## HgCdSTe in R3m, No. 160
PET-OMat-S (machine-learned potential) results
formation energy: -0.3 eV per atom

## GeI4 in P-43m, No. 215, in the SnI4 lattice
HSE06 results
calculated band gap: 2.0 eV